Computed values

According to r²SCAN+rVV10, the reaction Ru(dmbd)(CO)3 → C9H9O3Ru* + H* (by C-H scission; Ru(dmbd)(CO)3 = tricarbonyl(2,3-dimethylbutadiene)ruthenium) on clean W(110) (1.13 nm² cell) has a q_B(reacting C, TS) from Bader charge analysis of -0.60 e and a q_B(reacting H, TS) from Bader charge analysis of -0.17 e.

According to r²SCAN+rVV10, the reaction NMe2* → MeN=CH2* + H* (ligand's decomposition on a metal; following HNMe2 → NMe2* + H) on clean Ru(0001) (1.01 nm² cell) has a net charge of the reacting C atom from Bader analysis of the transition state of 0.21 e, a net charge of the reacting N atom from Bader analysis of the transition state of -1.05 e and a net charge of the reacting H atom from Bader analysis of the transition state of -0.01 e.